Calculated properties

Within DFT-r2SCAN, AuPdSr6Ba2 [Fm-3m, no. 225] is found to have a N(E_F) including spin-orbit coupling of 0.70 per eV per atom.